DFT results

formula & symmetry & system & theory & remark & result \\
\hline
MgSb2F8 & C2/m & sheet, 1 layer & SCAN & - & ionization potential 7.20 eV \\
ordered HgS0.4Te0.6 & No. 22 & bismuth dopant on a tellurium site (site 1 of 2), 1 in 9 & r²SCAN+D3(BJ) & - & substitution energy 1.30 eV \\
Br3CsZn & No. 12 & (001)-oriented surface, 11.6 Å film & TPSS & - & electron affinity 2.10 eV \\
O6Sc2VZn & No. 1 & nitrogen dopant on an oxygen site (site 3 of 6), 1 in 18 & r2SCAN & doubtful & calculated widest gap near the Fermi level 1.468 eV \\
ordered MgGa0.5AlIn0.5O4 & No. 8 & - & HSE06 & - & median energy of the optical transitions 13.02 eV; energy of mixing from Mg2GaAl3O8 and Mg2GaIn3O8 in the R3m structure 44.58 meV/atom \\
YB6 & Pm-3m & - & PBEsol+SOC & - & density of states within about 0.4 eV of the Fermi level 0.120 states/eV per atom \\
BaMg2Sb2 & No. 139 & neutral vacant antimony site, 45-atom cell & vdW-DF-cx & doubtful & net spin moment of the cell 0.000 μB; largest spin moment on one atom 0.000 μB \\
CdZn3S3Te & Cm & - & PBEsol & - & lowest optical phonon at the zone centre (negative if imaginary) 25.73 cm⁻¹ \\
CaMnF6 & Fm-3m & (001) surface, 8.1 Å film & HSE06 & - & ionization potential 10.83 eV \\
LaPd7 & No. 225 & neutral vacant lanthanum site, 32-atom cell, Pd-rich & optB88-vdW & doubtful: it includes the strain energy of another functional's geometry & defect formation energy 0.74 eV \\
AuB24Si7 & No. 1 & far pair & HSE06 & doubtful: it includes the strain energy of another functional's geometry & interaction energy of the pair (negative for attraction) -0.865 eV \\
Ge3Ir4La2Rh & No. 115 & neutral iridium antisite on the germanium site (4-fold site), 30-atom cell, from the pure elements & PBEsol & - & defect formation energy 1.60 eV \\
La2OS2 & - & (010)-oriented slab, about 8 Å thick (on the ordered crystal's own axes), with Te for the outermost S & r2SCAN & - & ionization potential 4.40 eV \\
TiCo2NiSi2 & Pmn21 & - & MACE-MPA-0 (machine-learned potential) & without LO-TO splitting & top optical phonon 405 cm⁻¹ \\
NbPt5V4 & No. 123 & - & PBEsol & - & energy of formation -0.59 eV per atom \\
Cr3Mo5N8 & No. 25 & neutral carbon interstitial, 32-atom cell, from the pure elements & LDA & doubtful: it includes the strain energy of another functional's geometry & defect formation energy 2.28 eV \\
Ca3Ni8Y & No. 8 & neutral yttrium antisite on the calcium site (next to 3 Ca, 12 Ni and 1 Y), 36-atom cell & PBEsol & - & density of states within about 0.4 eV of the Fermi level 0.830 states/eV per atom \\
HfNi4P2 & No. 136 & (001)-oriented surface, 3.5 Å film & r2SCAN & - & surface energy 2.04 J/m² \\
PtS2SnTe2 & No. 44 & - & PET-OMat-S (machine-learned potential) & - & lowest optical phonon at the zone centre (negative if imaginary) 54.52 cm⁻¹ \\
CoTi2 & No. 139 & (100)-oriented surface, 11.8 Å film & BEEF-vdW & - & density of states within about 0.2 eV of the Fermi level 1.079 states/eV per atom; spin polarisation near the Fermi level -1.48 %; largest spin moment on one atom 0.737 μB \\
NaReF6 & Fm-3m & (001) surface, 12.6 Å film & PBEsol & - & work function 5.78 eV \\
In3Ga2P4Sb & R3m & - & PET-OMAD-S (machine-learned potential) & - & shear modulus (Hill average) 26.26 GPa; Young's modulus (Hill average) 68.96 GPa; elastic constant C11 96.50 GPa; elastic constant C12 43.85 GPa; elastic constant C13 37.46 GPa; elastic constant C33 123.6 GPa \\
Ca2PtRhSi2 & No. 11 & - & PBEsol & - & calculated band gap 0.00 eV \\
MoS6WZr & - & neutral molybdenum antisite on the sulfur site (next to 2 Mo and 1 W) in a sheet, 27-atom cell, from the pure elements & r²SCAN+SOC & - & defect formation energy 3.59 eV \\